Computed values

At the DFT (PBEsol) level, Lu<sub>2</sub>AlAs<sub>3</sub> (space group P-6m2) shows a ρ of 7.788 g/cm3, a mean nearest-neighbour (NN) spacing of 2.759 Å, a lattice parameter along the a axis of 3.868 Å, a unit-cell edge length c of 9.902 Å and an average distance from the Lu site to its 6 nearest neighbors of 2.811 Å. At the DFT (PBE) level, ordered Sn<sub>0.5</sub>Ge<sub>0.5</sub> (space group P6<sub>3</sub>/mmc) shows a mean atomic volume of 25.1 A^3/atom. At the rVV10 level, CdCl2-type cobaltous chloride (+1.6% [11-20] uniaxial strain) shows a maximum local spin moment of 2.505 μB, a strain energy per atom of 0.881 meV per atom and an applied uniaxial stress (σ > 0 for tension) of 0.842 GPa. As measured, unstrained CoCl2 (rhombohedral, R-3m) has an ordered moment of 3.1 μB (for Co, neutron diffraction). According to SevenNet-0 (machine-learned potential), Si<sub>2</sub>GeO<sub>6</sub> (space group C2) (+1% [010] uniaxial strain) has a mean atomic volume of 13.8 A^3/atom. At the DFT (PBEsol) level, Al3P2As (space group Imm2) shows a ρ of 2.837 g/cm3, a mean nearest-neighbour (NN) spacing of 2.382 Å, a lattice parameter along the a axis of 3.918 Å, a cell length b of 11.75 Å, a unit-cell edge length c of 5.538 Å and an average distance from the Al site to its 4 nearest neighbors of 2.399 Å. At the DFT (PBE) level, ordered Sn<sub>0.5</sub>Ge<sub>0.5</sub>O<sub>2</sub> (space group Cmmm) shows an E<sub>f</sub> of -1.58 eV per atom. At the DFT (PBE) level, KMgSb (space group P4/nmm) shows a bulk modulus B of 23 GPa. According to DFT (PBE), WCoSi (space group Amm2) has a density of states within about 0.4 eV of the Fermi energy of 0.599 states/eV per atom.